| crystal | space group | functional | m*_DOS (electrons) [m0] | N_c at room temperature [cm⁻³] | spacing of the two lowest conduction bands in the spin channel of the CBM [eV] | hole effective mass [m0] | DOS effective mass m*_DOS (holes) [m0] | valence-band effective DOS at room temperature [cm⁻³] |
|---|---|---|---|---|---|---|---|---|
| NpNbO4 | C2/c | r2SCAN | 4.5 | 2.4e+20 | 0.08 | 14 | 15 | 1.5e+21 |